Q: What does r2SCAN+U+rVV10 give for MnS2O6F2 [P-3]?
A: The absolute value of the nuclear quadrupole coupling constant of sulfur is 13.5 MHz, the highest-frequency S NQR line is 6.73 MHz, the electric field gradient V_zz at O is 13.6 ×10²¹ V/m², the EFG asymmetry parameter η at the O site is 0.16, the absolute value of the nuclear quadrupole coupling constant of oxygen is 8.42 MHz and the highest-frequency O NQR line is 2.51 MHz.

Task: estimate the r²SCAN result for GaAl [No. 141].
Answer: absolute value of the nuclear quadrupole coupling constant of aluminum 0.585 MHz and highest-frequency Al NQR line 0.176 MHz